Relaxed structures from a DFT study of Hf on Mo's site beside an adatom of H in free-standing monolayer 2H-MoTe2

They can include metastable forms and reference structures, such as a clean host or a free molecule. Learned potentials proposed many of the starting structures, and made any amorphous part.

A slab (HHfMo35Te72, charge +2, net moment 1 μB), relaxed in HSE06:
109
Lattice="21.0747 0 0 -10.5374 18.2512 0 0 0 20" pbc="T T F"
Te 10.536 2.028 8.141
Te 14.039 2.02 8.148
Te 0.009 2.151 8.147
Te -1.767 5.112 8.12
Te 1.769 5.116 8.126
Te 7.028 8.102 8.144
Te 14.042 8.103 8.14
Te -1.76 11.15 8.148
Te 1.747 11.149 8.147
Te -7.001 14.165 8.143
Te -0.006 14.185 8.147
Te 6.988 14.152 8.129
Te -5.219 17.217 8.13
Te 5.218 17.214 8.118
Te 3.504 2.015 8.21
Te 7.028 2.02 8.167
Te 17.561 2.021 8.184
Te 5.268 5.065 8.169
Te 8.78 5.064 8.158
Te 12.292 5.065 8.153
Te 15.801 5.07 8.153
Te -3.524 8.113 8.155
Te -0.003 8.11 8.172
Te 3.517 8.113 8.157
Te 10.536 8.105 8.158
Te -5.274 11.14 8.162
Te 5.262 11.136 8.156
Te 8.776 11.14 8.159
Te 12.294 11.144 8.166
Te -3.52 14.191 8.186
Te 3.503 14.184 8.163
Te 10.537 14.189 8.197
Te -8.649 17.167 8.164
Te -1.748 17.234 8.16
Te 1.743 17.232 8.151
Te 8.683 17.169 8.155
Mo 10.538 0.013 9.942
Mo 8.79 3.028 9.947
Mo 12.286 3.03 9.94
Mo 15.783 3.043 9.943
Mo -3.505 6.081 9.944
Mo 7.024 6.089 9.948
Mo 10.537 6.076 9.943
Mo 14.05 6.089 9.941
Mo -1.771 9.131 9.945
Mo 1.763 9.133 9.945
Mo 5.282 9.109 9.945
Mo 8.769 9.115 9.946
Mo 12.304 9.114 9.947
Mo 15.784 9.108 9.945
Mo 3.502 12.149 9.943
Mo -0.006 12.161 9.944
Mo 7.014 12.162 9.948
Mo -1.742 15.206 9.949
Mo 1.74 15.203 9.942
Mo 5.276 15.208 9.946
Mo 3.509 18.237 9.941
Hf 0.04 0.002 9.967
Mo 5.278 3.035 9.964
Mo -1.793 3.163 9.955
Mo 1.792 3.175 9.972
Mo 0.002 6.056 9.953
Mo 3.497 6.085 9.953
Mo -3.513 12.145 9.951
Mo 10.531 12.144 9.959
Mo -7.021 12.17 9.959
Mo -8.706 15.101 9.988
Mo 8.697 15.113 9.961
Mo -5.295 15.226 9.971
Mo -6.865 18.212 9.991
Mo -3.515 18.233 9.957
Mo 6.902 18.208 9.951
Te 3.514 2.037 11.746
Te 7.044 2.024 11.744
Te 10.543 2.028 11.744
Te 14.036 2.02 11.733
Te 17.548 2.024 11.715
Te 5.274 5.079 11.741
Te 8.785 5.066 11.733
Te 12.293 5.063 11.728
Te 15.797 5.07 11.732
Te -3.525 8.113 11.733
Te -0.004 8.118 11.723
Te 3.518 8.122 11.738
Te 7.027 8.104 11.748
Te 10.536 8.1 11.731
Te 14.043 8.098 11.747
Te -5.264 11.126 11.74
Te -1.754 11.147 11.744
Te 5.257 11.135 11.734
Te 8.766 11.132 11.743
Te 12.293 11.129 11.743
Te 1.748 11.151 11.741
Te -3.5 14.181 11.73
Te 0.002 14.183 11.742
Te 3.499 14.183 11.724
Te 10.517 14.17 11.745
Te -1.73 17.233 11.738
Te 1.745 17.232 11.73
Te -0.004 2.223 11.798
Te -1.777 5.127 11.782
Te 1.772 5.141 11.793
Te -6.974 14.125 11.806
Te 6.973 14.145 11.774
Te -5.167 17.216 11.818
Te 5.205 17.215 11.772
Te 8.647 17.158 11.765
H 0.604 0.018 11.882
Te -8.505 17.08 11.87

A slab (HHfMo35Te72, charge +1), relaxed in HSE06:
109
Lattice="21.0747 0 0 -10.5374 18.2512 0 0 0 20" pbc="T T F"
Te 7.034 2.033 8.132
Te 10.534 2.031 8.113
Te 14.053 2.023 8.117
Te -1.761 5.132 8.07
Te 1.77 5.095 8.146
Te 5.273 5.066 8.142
Te 8.784 5.073 8.117
Te 12.297 5.067 8.127
Te 15.811 5.069 8.116
Te -3.516 8.119 8.13
Te 0.004 8.122 8.129
Te 3.519 8.122 8.112
Te 7.027 8.11 8.127
Te 10.536 8.108 8.118
Te 14.045 8.112 8.113
Te 5.263 11.142 8.113
Te 12.293 11.143 8.133
Te -5.267 11.152 8.121
Te -1.76 11.163 8.114
Te 1.752 11.155 8.124
Te 8.786 11.152 8.143
Te -3.521 14.2 8.136
Te -0.01 14.194 8.114
Te 3.506 14.186 8.131
Te 7.009 14.169 8.144
Te -8.705 17.191 8.082
Te -1.755 17.236 8.12
Te 1.748 17.236 8.13
Te 5.211 17.209 8.069
Te 3.52 2.022 8.157
Te 17.593 2.009 8.183
Te 0.007 2.132 8.15
Te -7.034 14.183 8.163
Te 10.546 14.192 8.162
Te 8.693 17.178 8.152
Te -5.266 17.251 8.166
Mo 7.059 0.011 9.926
Mo 10.53 0.011 9.908
Mo 5.281 3.031 9.935
Mo 12.295 3.023 9.906
Mo 8.793 3.052 9.913
Mo 15.792 3.051 9.912
Mo -1.752 3.215 9.928
Mo -3.497 6.068 9.909
Mo -0.035 6.089 9.919
Mo 3.522 6.123 9.921
Mo 7.036 6.083 9.915
Mo 10.536 6.084 9.909
Mo 14.067 6.09 9.906
Mo -1.753 9.145 9.909
Mo 1.769 9.127 9.911
Mo 5.264 9.128 9.913
Mo 8.786 9.116 9.915
Mo 12.291 9.11 9.914
Mo 15.793 9.126 9.909
Mo 6.995 12.141 9.921
Mo 14.057 12.132 9.926
Mo -3.511 12.163 9.915
Mo -0.009 12.173 9.909
Mo 3.517 12.155 9.911
Mo 10.553 12.16 9.936
Mo -5.264 15.204 9.936
Mo -1.752 15.211 9.915
Mo 1.74 15.198 9.909
Mo 5.25 15.236 9.92
Mo 3.533 18.242 9.91
Mo 6.873 18.161 9.928
Mo 3.516 0.016 9.97
Mo 1.825 3.087 9.95
Mo 8.769 15.124 9.952
Mo 12.289 15.196 9.971
Hf -10.457 18.203 9.989
Te 7.054 2.038 11.716
Te 10.541 2.031 11.703
Te 14.047 2.025 11.7
Te 17.577 2.019 11.66
Te 3.541 2.051 11.75
Te 1.772 5.128 11.713
Te 5.28 5.083 11.703
Te 8.79 5.075 11.706
Te 12.299 5.066 11.685
Te 15.807 5.073 11.701
Te -3.516 8.12 11.685
Te 0.002 8.133 11.697
Te 3.518 8.132 11.717
Te 7.026 8.11 11.701
Te 10.537 8.101 11.706
Te 14.049 8.106 11.704
Te -5.255 11.136 11.711
Te 5.253 11.137 11.717
Te 8.774 11.136 11.704
Te 12.3 11.122 11.717
Te -1.755 11.159 11.707
Te 1.75 11.156 11.696
Te -6.999 14.136 11.725
Te -3.5 14.188 11.71
Te -0.005 14.191 11.707
Te 3.495 14.183 11.696
Te 6.98 14.151 11.718
Te 10.533 14.16 11.748
Te -5.208 17.245 11.722
Te -1.735 17.234 11.711
Te 1.746 17.236 11.686
Te -0.006 2.209 11.757
Te -1.774 5.154 11.767
Te 8.616 17.147 11.759
Te 5.185 17.209 11.769
Te -8.552 17.104 11.886
H -10.181 17.998 11.931

A slab (HHfMo35Te72, charge +1, net moment 2 μB), relaxed in HSE06:
109
Lattice="21.0747 0 0 -10.5374 18.2512 0 0 0 20" pbc="T T F"
Te 10.538 2.032 8.143
Te 14.046 2.026 8.143
Te 0.008 2.146 8.123
Te -1.76 5.111 8.129
Te 8.786 5.07 8.147
Te 3.519 8.117 8.145
Te 7.03 8.105 8.146
Te 14.05 8.111 8.141
Te 5.265 11.14 8.147
Te 8.78 11.147 8.148
Te -1.755 11.153 8.145
Te 1.752 11.151 8.145
Te -6.996 14.173 8.141
Te -0.002 14.19 8.145
Te 6.99 14.157 8.117
Te -8.667 17.178 8.126
Te -1.744 17.236 8.145
Te 1.746 17.236 8.144
Te 5.22 17.218 8.111
Te 3.511 2.021 8.209
Te 7.031 2.03 8.162
Te 17.569 2.029 8.187
Te 1.774 5.095 8.161
Te 5.276 5.068 8.163
Te 12.297 5.07 8.152
Te 15.807 5.075 8.152
Te -3.515 8.116 8.158
Te 0.004 8.112 8.165
Te 10.542 8.111 8.154
Te -5.267 11.149 8.161
Te 12.299 11.15 8.159
Te -3.511 14.196 8.17
Te 3.506 14.188 8.152
Te 10.544 14.196 8.192
Te -5.234 17.235 8.163
Te 8.692 17.182 8.154
Mo 10.539 0.006 9.935
Mo 8.794 3.046 9.94
Mo 12.295 3.033 9.935
Mo 15.786 3.049 9.941
Mo -3.503 6.084 9.946
Mo 3.524 6.11 9.949
Mo 7.037 6.087 9.941
Mo 10.539 6.082 9.937
Mo 14.056 6.094 9.939
Mo -1.757 9.136 9.943
Mo 1.769 9.132 9.941
Mo 5.275 9.118 9.937
Mo 8.777 9.126 9.938
Mo 12.307 9.12 9.942
Mo 15.794 9.118 9.943
Mo 10.532 12.145 9.948
Mo -3.502 12.157 9.945
Mo -0.002 12.164 9.938
Mo 3.509 12.157 9.934
Mo 7.018 12.164 9.937
Mo 8.692 15.122 9.947
Mo -1.742 15.214 9.941
Mo 1.748 15.208 9.933
Mo 5.274 15.209 9.935
Mo -3.478 18.245 9.949
Mo 3.509 18.241 9.933
Mo 6.903 18.209 9.942
Hf 0.071 0.03 9.966
Mo 5.285 3.047 9.961
Mo 1.781 3.11 9.981
Mo -1.771 3.152 9.957
Mo -0.004 6.078 9.953
Mo -7.019 12.173 9.953
Mo -8.704 15.14 9.971
Mo -5.274 15.209 9.959
Mo -6.945 18.231 9.988
Te 7.051 2.032 11.737
Te 10.543 2.03 11.729
Te 14.04 2.022 11.728
Te 17.553 2.025 11.707
Te 5.285 5.085 11.737
Te 8.791 5.072 11.731
Te 12.296 5.067 11.721
Te 15.8 5.074 11.731
Te -3.516 8.12 11.729
Te 0.006 8.125 11.727
Te 3.523 8.13 11.738
Te 7.03 8.109 11.731
Te 10.539 8.108 11.723
Te 14.049 8.107 11.74
Te -5.259 11.14 11.732
Te 5.263 11.142 11.724
Te 8.77 11.141 11.734
Te 12.295 11.139 11.735
Te -1.749 11.154 11.738
Te 1.755 11.156 11.729
Te -3.493 14.19 11.729
Te 0.005 14.19 11.729
Te 3.503 14.188 11.716
Te 10.526 14.182 11.72
Te -1.727 17.235 11.738
Te 1.748 17.235 11.722
Te 8.651 17.162 11.745
Te 3.535 2.041 11.751
Te 0.002 2.229 11.827
Te -1.77 5.129 11.778
Te 1.785 5.13 11.76
Te -6.976 14.147 11.785
Te 6.977 14.15 11.761
Te -5.186 17.231 11.767
Te 5.207 17.215 11.761
H 0.499 0.14 11.889
Te -8.561 17.12 11.857

A slab (HHfMo35Te72, charge +1, net moment 2 μB), relaxed in HSE06:
109
Lattice="21.0747 0 0 -10.5374 18.2512 0 0 0 20" pbc="T T F"
Te 10.533 2.027 8.134
Te 14.042 2.021 8.134
Te 0.002 2.138 8.12
Te -1.764 5.112 8.115
Te 8.781 5.066 8.139
Te 12.293 5.066 8.143
Te 15.803 5.072 8.141
Te -3.519 8.115 8.148
Te 3.515 8.113 8.138
Te 7.025 8.101 8.14
Te 10.536 8.107 8.147
Te 14.045 8.107 8.132
Te 1.749 11.147 8.138
Te 5.262 11.136 8.141
Te 8.776 11.143 8.143
Te -1.759 11.15 8.136
Te -7.001 14.169 8.136
Te -0.006 14.186 8.137
Te 3.502 14.184 8.145
Te 6.987 14.153 8.114
Te -8.67 17.169 8.127
Te -1.748 17.232 8.136
Te 1.742 17.232 8.136
Te 5.216 17.213 8.102
Te 8.69 17.176 8.15
Te 3.508 2.016 8.2
Te 7.027 2.026 8.155
Te 17.567 2.025 8.179
Te 1.769 5.09 8.155
Te 5.271 5.063 8.157
Te 0.001 8.111 8.155
Te -5.271 11.146 8.152
Te 12.294 11.146 8.155
Te -3.516 14.193 8.164
Te 10.54 14.192 8.189
Te -5.24 17.232 8.159
Mo 10.535 0.002 9.927
Mo 8.79 3.042 9.933
Mo 12.291 3.028 9.926
Mo 15.782 3.046 9.93
Mo -1.774 3.157 9.946
Mo -3.508 6.082 9.934
Mo -0.012 6.077 9.943
Mo 3.519 6.106 9.942
Mo 7.033 6.081 9.934
Mo 10.534 6.077 9.929
Mo 14.052 6.09 9.929
Mo -1.761 9.134 9.933
Mo 1.765 9.128 9.933
Mo 5.27 9.113 9.931
Mo 8.772 9.122 9.932
Mo 12.303 9.115 9.934
Mo 15.789 9.114 9.933
Mo 10.527 12.142 9.945
Mo -7.021 12.168 9.947
Mo -3.506 12.153 9.937
Mo -0.007 12.161 9.93
Mo 3.505 12.154 9.928
Mo 7.014 12.159 9.932
Mo 8.689 15.117 9.944
Mo -1.745 15.212 9.934
Mo 1.745 15.204 9.925
Mo 5.27 15.205 9.929
Mo -3.479 18.241 9.942
Mo 3.506 18.237 9.924
Mo 6.896 18.203 9.935
Hf 0.065 0.017 9.965
Mo 5.28 3.04 9.955
Mo 1.779 3.101 9.972
Mo -8.708 15.128 9.972
Mo -5.28 15.205 9.955
Mo -6.949 18.23 9.986
Te 3.529 2.04 11.748
Te 7.048 2.028 11.729
Te 10.541 2.026 11.721
Te 14.037 2.018 11.718
Te 17.552 2.024 11.695
Te 1.775 5.122 11.749
Te 5.279 5.08 11.729
Te 8.787 5.067 11.724
Te 12.293 5.063 11.711
Te 15.797 5.071 11.72
Te -3.52 8.116 11.718
Te 0.001 8.122 11.718
Te 3.517 8.125 11.732
Te 7.025 8.104 11.724
Te 10.535 8.102 11.716
Te 14.046 8.101 11.732
Te -5.261 11.133 11.725
Te 5.257 11.137 11.718
Te 8.765 11.135 11.729
Te 12.291 11.133 11.729
Te -1.752 11.15 11.73
Te 1.75 11.152 11.722
Te -3.495 14.185 11.721
Te 0.002 14.186 11.722
Te 3.499 14.184 11.709
Te 10.52 14.176 11.721
Te -1.728 17.231 11.731
Te 1.744 17.232 11.713
Te 8.639 17.157 11.743
Te -0.008 2.209 11.807
Te -1.776 5.127 11.768
Te -6.976 14.134 11.784
Te 6.971 14.145 11.756
Te -5.182 17.228 11.762
Te 5.201 17.212 11.755
Te -8.535 17.099 11.865
H -10.039 18.22 11.898

A slab (HHfMo35Te72, net moment 1 μB), relaxed in HSE06:
109
Lattice="21.0747 0 0 -10.5374 18.2512 0 0 0 20" pbc="T T F"
Te 7.03 2.031 8.143
Te 10.536 2.03 8.127
Te 14.05 2.025 8.125
Te 0.008 2.132 8.129
Te -1.76 5.127 8.093
Te 1.771 5.099 8.143
Te 5.272 5.067 8.147
Te 8.784 5.072 8.13
Te 12.298 5.07 8.133
Te 15.811 5.074 8.126
Te -3.514 8.124 8.132
Te 0.004 8.124 8.136
Te 3.518 8.123 8.124
Te 7.028 8.112 8.134
Te 10.539 8.112 8.13
Te 14.049 8.115 8.128
Te 5.263 11.146 8.123
Te -5.265 11.155 8.132
Te -1.759 11.162 8.128
Te 1.752 11.157 8.129
Te 8.787 11.156 8.146
Te 12.296 11.152 8.143
Te -3.518 14.2 8.147
Te -0.007 14.195 8.127
Te 3.504 14.188 8.134
Te 7.009 14.172 8.144
Te -8.686 17.187 8.1
Te -1.753 17.236 8.131
Te 1.746 17.235 8.131
Te 5.218 17.215 8.093
Te 8.697 17.183 8.128
Te 3.513 2.019 8.176
Te 17.583 2.017 8.182
Te -7.024 14.185 8.167
Te 10.546 14.201 8.171
Te -5.253 17.244 8.164
Mo 7.058 0.005 9.935
Mo 10.535 0.004 9.917
Mo 5.281 3.039 9.942
Mo 8.79 3.049 9.922
Mo 12.296 3.033 9.914
Mo 15.788 3.053 9.918
Mo -1.755 3.185 9.93
Mo -3.504 6.092 9.917
Mo -0.015 6.096 9.925
Mo 3.521 6.119 9.926
Mo 7.034 6.086 9.922
Mo 10.54 6.085 9.917
Mo 14.06 6.09 9.915
Mo -5.271 9.129 9.919
Mo -1.755 9.14 9.917
Mo 1.766 9.133 9.918
Mo 5.266 9.13 9.919
Mo 8.786 9.12 9.922
Mo 12.294 9.118 9.922
Mo 7 12.145 9.925
Mo 14.064 12.14 9.935
Mo -3.509 12.164 9.925
Mo -0.004 12.172 9.918
Mo 3.512 12.158 9.917
Mo 10.548 12.164 9.94
Mo 8.759 15.142 9.947
Mo -5.258 15.208 9.946
Mo -1.75 15.21 9.925
Mo 1.745 15.203 9.916
Mo 5.248 15.22 9.923
Mo 3.51 18.244 9.916
Mo 6.905 18.179 9.929
Mo 1.802 3.104 9.95
Mo -8.768 15.184 9.973
Hf -10.483 18.225 9.965
Mo -6.986 18.247 9.974
Te 3.529 2.047 11.739
Te 7.048 2.037 11.721
Te 10.543 2.031 11.707
Te 14.046 2.026 11.705
Te 17.569 2.023 11.667
Te 1.773 5.127 11.724
Te 5.278 5.084 11.711
Te 8.789 5.075 11.709
Te 12.3 5.069 11.697
Te 15.808 5.076 11.706
Te -3.514 8.123 11.702
Te 0.003 8.131 11.704
Te 3.518 8.132 11.718
Te 7.027 8.113 11.706
Te 10.539 8.106 11.71
Te 14.052 8.109 11.708
Te -5.254 11.139 11.72
Te 5.255 11.143 11.717
Te 8.775 11.143 11.71
Te 12.298 11.133 11.721
Te -1.752 11.158 11.712
Te 1.752 11.158 11.705
Te -6.993 14.142 11.736
Te -3.497 14.188 11.719
Te 0 14.192 11.711
Te 3.498 14.185 11.703
Te 6.987 14.158 11.719
Te 10.527 14.173 11.741
Te -5.199 17.24 11.739
Te -1.733 17.234 11.718
Te 1.747 17.235 11.7
Te -0.003 2.204 11.767
Te -1.77 5.143 11.754
Te 5.199 17.215 11.751
Te 8.636 17.159 11.762
Te -8.553 17.108 11.872
H -10.127 18.092 11.907

A slab (HHfMo35Te72, charge -1), relaxed in HSE06:
109
Lattice="21.0747 0 0 -10.5374 18.2512 0 0 0 20" pbc="T T F"
Te 10.541 2.028 8.149
Te 0.004 2.127 8.124
Te -1.76 5.101 8.149
Te 1.768 5.101 8.149
Te 8.785 5.071 8.145
Te 12.298 5.071 8.145
Te -3.508 8.124 8.14
Te 0.004 8.125 8.146
Te 3.516 8.124 8.14
Te 7.028 8.115 8.149
Te 14.054 8.115 8.149
Te -5.257 11.151 8.147
Te -1.75 11.159 8.143
Te 1.758 11.159 8.143
Te 5.266 11.151 8.147
Te 0.004 14.196 8.146
Te -8.689 17.18 8.12
Te -1.746 17.234 8.142
Te 1.754 17.234 8.142
Te 8.697 17.18 8.12
Te 3.504 2.023 8.179
Te 7.028 2.027 8.151
Te 14.055 2.028 8.151
Te 17.579 2.024 8.179
Te 5.271 5.07 8.154
Te 15.812 5.07 8.154
Te 10.541 8.115 8.15
Te 8.787 11.159 8.159
Te 12.296 11.159 8.16
Te -7.002 14.174 8.157
Te -3.503 14.194 8.152
Te 3.512 14.195 8.152
Te 7.011 14.174 8.157
Te 10.542 14.217 8.206
Te -5.245 17.234 8.163
Te 5.254 17.234 8.163
Mo 7.058 -0.002 9.939
Mo 14.025 -0.002 9.939
Mo 5.279 3.043 9.942
Mo 8.786 3.045 9.932
Mo 12.297 3.045 9.932
Mo 15.804 3.043 9.942
Mo -1.775 3.106 9.95
Mo 1.783 3.105 9.95
Mo -3.513 6.114 9.935
Mo 0.004 6.109 9.938
Mo 3.521 6.114 9.935
Mo 7.032 6.087 9.933
Mo 10.541 6.083 9.932
Mo 14.05 6.087 9.933
Mo -5.258 9.128 9.933
Mo -1.754 9.137 9.932
Mo 1.762 9.138 9.932
Mo 5.266 9.128 9.933
Mo 8.783 9.125 9.937
Mo 12.299 9.125 9.937
Mo -7.002 12.148 9.944
Mo 7.01 12.148 9.944
Mo -3.5 12.165 9.935
Mo 0.004 12.169 9.932
Mo 3.508 12.165 9.935
Mo -5.248 15.194 9.947
Mo -1.746 15.21 9.935
Mo 1.754 15.21 9.935
Mo 5.257 15.195 9.947
Mo 0.004 18.245 9.932
Mo 10.541 12.16 9.955
Mo -8.719 15.165 9.972
Mo 8.728 15.165 9.972
Mo -6.971 18.244 9.962
Mo 6.98 18.244 9.962
Hf 10.541 18.231 9.964
Te 3.517 2.041 11.727
Te 7.037 2.031 11.724
Te 10.542 2.028 11.715
Te 14.046 2.031 11.724
Te 17.565 2.041 11.727
Te -1.764 5.117 11.732
Te 1.772 5.117 11.732
Te 5.274 5.078 11.719
Te 8.786 5.071 11.719
Te 12.297 5.071 11.719
Te 15.808 5.078 11.719
Te -3.507 8.127 11.726
Te 0.004 8.131 11.721
Te 3.515 8.127 11.726
Te 7.026 8.111 11.719
Te 10.541 8.109 11.719
Te 14.057 8.111 11.719
Te -5.248 11.142 11.727
Te 5.256 11.142 11.727
Te 8.779 11.144 11.73
Te 12.304 11.144 11.73
Te -1.747 11.157 11.722
Te 1.755 11.157 11.723
Te -3.491 14.188 11.727
Te 0.004 14.193 11.721
Te 3.499 14.188 11.727
Te 10.542 14.193 11.733
Te -5.212 17.231 11.736
Te -1.737 17.234 11.727
Te 1.746 17.234 11.727
Te 5.22 17.232 11.736
Te 0.004 2.17 11.78
Te -6.977 14.148 11.751
Te 6.985 14.148 11.751
Te -8.599 17.14 11.824
Te 8.607 17.14 11.825
H 10.541 17.793 11.88

A slab (HHfMo35Te72, charge +2, net moment 1 μB), relaxed in rev-vdW-DF2:
109
Lattice="21.2289 0 0 -10.6145 18.3848 0 0 0 20" pbc="T T F"
Te 7.079 2.04 8.126
Te 10.618 2.042 8.11
Te 14.152 2.042 8.114
Te 17.701 2.038 8.145
Te 0.01 2.147 8.121
Te -1.771 5.131 8.117
Te 1.785 5.145 8.1
Te 5.31 5.1 8.127
Te 8.847 5.102 8.12
Te 12.386 5.104 8.117
Te 15.923 5.101 8.125
Te -3.54 8.174 8.112
Te 0.003 8.171 8.131
Te 3.548 8.174 8.117
Te 7.083 8.165 8.109
Te 10.618 8.164 8.113
Te 14.153 8.166 8.104
Te -5.299 11.224 8.108
Te -1.763 11.233 8.108
Te 1.771 11.234 8.108
Te 5.305 11.225 8.109
Te 8.85 11.226 8.112
Te 12.384 11.229 8.121
Te -7.058 14.282 8.127
Te -3.529 14.292 8.126
Te 0.005 14.292 8.108
Te 3.535 14.291 8.111
Te 7.067 14.276 8.125
Te 10.619 14.3 8.131
Te -8.753 17.32 8.108
Te 8.785 17.326 8.111
Te -5.263 17.353 8.104
Te -1.757 17.36 8.119
Te 1.766 17.359 8.116
Te 5.283 17.359 8.118
Te 3.523 2.029 8.182
Mo 10.62 0.005 9.93
Mo 14.141 0.004 9.932
Mo 8.855 3.054 9.933
Mo 12.384 3.057 9.93
Mo 15.914 3.053 9.941
Mo -3.538 6.14 9.935
Mo 0.016 6.119 9.944
Mo 3.539 6.136 9.938
Mo 7.077 6.133 9.932
Mo 10.617 6.125 9.928
Mo 14.156 6.136 9.929
Mo -1.776 9.2 9.929
Mo 1.781 9.203 9.929
Mo 5.32 9.188 9.927
Mo 8.847 9.186 9.927
Mo 12.393 9.181 9.927
Mo 15.914 9.184 9.926
Mo -7.059 12.234 9.932
Mo -3.531 12.24 9.928
Mo 3.537 12.249 9.926
Mo 7.073 12.229 9.929
Mo 0.004 12.252 9.926
Mo 10.609 12.252 9.936
Mo -5.291 15.331 9.941
Mo -1.751 15.314 9.93
Mo 1.767 15.311 9.928
Mo 5.292 15.313 9.934
Mo 8.834 15.278 9.948
Mo -3.525 18.377 9.939
Hf 0.028 0.01 9.992
Mo -1.808 3.135 9.963
Mo 5.322 3.063 9.95
Mo 1.787 3.182 9.968
Mo 12.404 15.263 9.958
Mo -6.98 18.327 9.966
Mo 7.026 18.371 9.952
Te 3.542 2.037 11.747
Te 8.851 5.105 11.742
Te 12.385 5.106 11.74
Te 15.915 5.109 11.743
Te -3.544 8.184 11.746
Te 0.003 8.188 11.738
Te 3.551 8.187 11.745
Te 7.084 8.17 11.748
Te 10.619 8.165 11.74
Te 14.153 8.167 11.75
Te -5.295 11.218 11.748
Te -1.762 11.235 11.747
Te 1.771 11.238 11.746
Te 5.303 11.224 11.745
Te 8.844 11.219 11.747
Te 12.387 11.22 11.74
Te -3.518 14.284 11.741
Te 0.007 14.289 11.747
Te 3.529 14.286 11.747
Te 7.052 14.259 11.747
Te -1.746 17.356 11.746
Te 1.763 17.355 11.743
Te 7.094 2.04 11.755
Te 10.621 2.041 11.751
Te 14.141 2.04 11.753
Te 17.677 2.042 11.762
Te -0.001 2.278 11.841
Te 5.318 5.114 11.752
Te -1.788 5.17 11.777
Te 1.798 5.186 11.8
Te -7.036 14.251 11.759
Te 10.613 14.277 11.766
Te -8.656 17.244 11.843
Te -5.226 17.342 11.793
Te 8.73 17.291 11.808
Te 5.261 17.351 11.76
H 0.362 0.245 11.9

A slab (HHfMo35Te72, charge +1, net moment 2 μB), relaxed in rev-vdW-DF2:
109
Lattice="21.2289 0 0 -10.6145 18.3848 0 0 0 20" pbc="T T F"
Te 7.075 2.042 8.12
Te 10.614 2.042 8.103
Te 14.153 2.041 8.112
Te 17.701 2.034 8.145
Te 0.006 2.133 8.106
Te -1.775 5.127 8.113
Te 1.781 5.131 8.114
Te 5.309 5.101 8.119
Te 8.845 5.103 8.11
Te 12.384 5.104 8.108
Te 15.922 5.102 8.112
Te -3.54 8.172 8.106
Te 0.001 8.171 8.118
Te 3.542 8.174 8.107
Te 7.079 8.165 8.103
Te 10.615 8.167 8.108
Te 14.151 8.166 8.1
Te -5.304 11.226 8.105
Te -1.767 11.233 8.101
Te 1.767 11.232 8.101
Te 5.303 11.225 8.105
Te 8.847 11.23 8.111
Te 12.383 11.231 8.112
Te -7.059 14.278 8.112
Te -3.535 14.295 8.117
Te -0.001 14.293 8.101
Te 3.533 14.293 8.111
Te 7.056 14.272 8.104
Te 10.615 14.307 8.144
Te -8.762 17.318 8.105
Te 8.772 17.317 8.112
Te -5.278 17.357 8.114
Te -1.761 17.36 8.107
Te 1.762 17.36 8.105
Te 5.278 17.353 8.104
Te 3.526 2.033 8.166
Mo 10.616 0.002 9.919
Mo 5.317 3.066 9.943
Mo 8.852 3.059 9.923
Mo 12.38 3.058 9.919
Mo 15.915 3.064 9.932
Mo -3.544 6.139 9.926
Mo 0.003 6.131 9.935
Mo 3.546 6.144 9.93
Mo 7.079 6.13 9.923
Mo 10.615 6.125 9.918
Mo 14.154 6.131 9.919
Mo -1.773 9.199 9.92
Mo 1.775 9.199 9.92
Mo 5.313 9.187 9.919
Mo 8.842 9.187 9.919
Mo 12.39 9.185 9.918
Mo 15.916 9.185 9.917
Mo -7.067 12.24 9.925
Mo -3.532 12.244 9.919
Mo 3.533 12.246 9.918
Mo 7.067 12.241 9.922
Mo 10.614 12.245 9.931
Mo 0 12.253 9.917
Mo -5.301 15.317 9.934
Mo -1.758 15.317 9.92
Mo 1.76 15.315 9.918
Mo 5.301 15.313 9.927
Mo 8.794 15.262 9.944
Mo -3.518 18.378 9.93
Mo 3.524 18.378 9.923
Mo 7.004 18.363 9.944
Hf 0.021 0.01 9.984
Mo -1.789 3.127 9.954
Mo 1.784 3.139 9.963
Mo -8.798 15.267 9.953
Mo -7.003 18.355 9.963
Te 7.093 2.041 11.743
Te 10.618 2.041 11.736
Te 14.142 2.039 11.736
Te 17.678 2.039 11.743
Te 5.318 5.117 11.743
Te 8.85 5.106 11.732
Te 12.383 5.105 11.728
Te 15.913 5.111 11.736
Te -3.544 8.182 11.734
Te 0 8.188 11.733
Te 3.545 8.188 11.738
Te 7.08 8.169 11.736
Te 10.616 8.166 11.728
Te 14.151 8.166 11.735
Te -5.297 11.219 11.734
Te -1.764 11.235 11.735
Te 1.766 11.236 11.734
Te 5.299 11.223 11.733
Te 8.84 11.221 11.736
Te 12.386 11.22 11.735
Te -3.521 14.286 11.732
Te 0.002 14.291 11.734
Te 3.525 14.288 11.73
Te 10.609 14.283 11.743
Te -1.748 17.356 11.737
Te 1.758 17.356 11.733
Te 3.548 2.045 11.752
Te -0.005 2.259 11.838
Te -1.791 5.164 11.763
Te 1.794 5.172 11.771
Te -7.035 14.246 11.762
Te 7.038 14.255 11.757
Te -8.661 17.247 11.836
Te -5.237 17.346 11.77
Te 5.253 17.347 11.757
Te 8.713 17.282 11.797
H 0.323 0.195 11.9
